Calculated properties

formula & symmetry & case & theory & remark & result \\
\hline
MoCo$_{2}$B$_{4}$ & Immm & - & RPBE & not checked against measurements & ballistic conductance per unit area across the (001) plane 0.391 ×10¹⁵ S/m²; ballistic conductance per unit area across the (100) plane 0.506 ×10¹⁵ S/m²; ballistic conductance per unit area across the (010) plane 0.580 ×10¹⁵ S/m²; ballistic conductance per unit area across the (110) plane 0.560 ×10¹⁵ S/m²; ballistic conductance per unit area across the (101) plane 0.503 ×10¹⁵ S/m²; ballistic conductance per unit area across the (011) plane 0.570 ×10¹⁵ S/m² \\
transfer of the cyclo-CCHCHCHCH ligand from the Rh adatom of Rh(cyclo-CCHCHCHCH)* to the Rh(100) surface & - & - & rev-vdW-DF2 & this method puts whole depositions too far uphill; an adsorbate's ring lies on the surface, and has nearly left its metal & reaction energy relative to isolated adsorbed species, without coadsorbate interactions 0.50 eV \\
hexagonal lanthana & P-3m1 & H$_{i}$–Si$_{La}$, charge 0, Cs symmetry, atom: the defect's Si, with 4 O as neighbours & DFT-r2SCAN & - & single-atom spring constant k$_{max}$ along the stiffest direction with all other atoms clamped 44.3 eV/Å²; middle eigenvalue of the on-site force-constant matrix with all other atoms held fixed 43.9 eV/Å²; on-site force constant along the softest direction (all other atoms fixed) 33.6 eV/Å² \\
amorphous In-Ga-Zn oxide (In:Ga:Zn = 1:2:1) & - & O atom (bonded to 2 Ga and 1 Zn; 3.90 Å from the defect) at an O vacancy (charge +2; the missing O was bonded to 2 In, 1 Ga and 1 Zn; nearest metals Ga at 2.1 Å, In at 2.3 Å, Zn at 2.6 Å, In at 3.1 Å and Zn at 3.3 Å) & DFT-r2SCAN & not checked against measurements; a learned potential made the glass; without the cell's charged background, about 0.2 eV higher per unit of positive charge; with the core hole its sign may differ & O 1s binding energy shift in the initial-state approximation, relative to the O mean in the pristine film 0.40 eV; change in the atom's initial-state O 1s binding energy on introducing the defect 0.55 eV \\
wurtzite aluminum nitride & - & Hf$_{Al}$–Hf$_{Al}$, charge -1, spin 1/2, about Cs symmetry, nucleus: Al with 4 N at 1.85 to 1.91 Å, 3.34 Å from the atom with the most spin, mean of 2 alike & PBEsol on HSE06 geometries & the sign means little, as η is near 1 & quadrupole coupling constant C$_{Q}$(²⁷Al) -2.98 MHz \\
Si dangling bond (backed by two O and one Si) with added S near the interface of SiO2 on Si0.75Ge0.25(110) strained to Si & - & 1.4 Å into the amorphous SiO2 from interface 1 & HISS & one site in one model; the site was built around H, so may be tight; a lower structure may be missing; the passivant also bonds to other atoms; not checked against measurements & binding energy E$_{b}$ referenced to an isolated S atom, positive for a bound state, with the defect charge unchanged at +1 2.88 eV; binding energy E$_{b}$ referenced to an isolated S atom, positive for a bound state, with the defect charge unchanged at 0 3.07 eV; binding energy E$_{b}$ referenced to an isolated S atom, positive for a bound state, with the defect charge unchanged at -1 4.87 eV; S binding energy E$_{b}$ (free-atom reference, E$_{F}$ at the Si$_{0.75}$Ge$_{0.25}$ VBM, positive = bound) 2.88 eV; energy released on binding a free S atom with the Fermi level in the middle of the Si$_{0.75}$Ge$_{0.25}$ band gap 3.85 eV; sulfur binding energy referenced to the isolated atom in the n-type limit (Fermi energy at the CBM of Si$_{0.75}$Ge$_{0.25}$, positive if favorable) 4.43 eV \\
H-covered Si(111) & - & reaction SiH3CH3(g) + H* → SiH2CH3* + H2(g) (exchange with a surface group; the two bonds swap partners) at a surface Si atom, 1.15 nm² cell & rev-vdW-DF2//r²SCAN+rVV10 & not checked against measurements & activation barrier relative to the adsorbed state 2.33 eV; E$_{TS}$ − E(separated reactants) 2.16 eV; reverse barrier from the adsorbed products 2.46 eV; effective energy barrier including the desorption step (largest climb from any state to any later state) 2.33 eV \\
hafnium monocarbide & Fm-3m & Mo$_{Hf}$ defect, rich limits set by the pure elements or spontaneous vacancies, ignoring other compounds & optB86b-vdW on r²SCAN geometries & not checked against measurements & Mo impurity formation energy in the Hf-rich limit, referenced to bulk Mo 1.40 eV; Mo impurity formation energy in the C-rich limit, referenced to bulk Mo -0.01 eV \\
O vacancy near the interface of HfO$_{2}$ on SiO$_{2}$ on Si(001) & - & 0.4 Å into the amorphous SiO2 from interface 3, the second interface of SiO2 with HfO2, at a site bonded to 2 Hf + 1 Si & DFT-HSE06 & one site in one model; one charge is only metastable; not converged with the cell's size; this method missed its lab check; includes rebonding & ΔQ (+2/0) 11.8 amu^½ Å \\
OCHCC(O)O(a) → CHCC(O)O(a) + O(a) on the Ir(100) facet & - & - & harmonic transition-state theory on rev-vdW-DF2 & this method missed its lab check on barriers; the barrier may be too low, as DFT didn't follow the whole path & log₁₀ of the forward rate constant k$_{f}$ (s⁻¹) at 200 °C 2.2; log₁₀ of the forward rate constant k$_{f}$ (s⁻¹) at 300 °C 4.1; log₁₀ of the forward rate constant k$_{f}$ (s⁻¹) at 400 °C 5.5; 300 °C reverse rate constant per site at unit coverages, log10(k/s⁻¹) 5.5 \\
Bi3SbTe6 & R-3m & O on Te's site, an ordered alloy, on the 6c site with 3 Bi neighbours at a mean 3.07 Å, in the growth that favours it most, with chemical potentials relative to the elements of -2.2 eV for O and 0 eV for Te & r²SCAN+rVV10 with HSE06 band edges & a lower state may be missing; the defect may not keep this charge in a larger cell; not checked against measurements & E$_{f}$(q = -2, E$_{F}$ = E$_{VBM}$) 3.37 eV \\
iron & Im-3m & decohesion at a (100) layer of tin atoms substituting for iron, 3.22 Sn per nm² or 1 per 4 primitive cells of the plane, neutral cell, cut between atomic planes 1.39 Å apart & RPBE on rescaled PBEsol geometries & the same calculation in PBEsol missed its lab check & change in relaxed work of separation per Sn atom (bulk-to-surface segregation energy, negative if embrittling) -2.19 eV; relative shift of the relaxed separation work from the pure-crystal value -24.4 % \\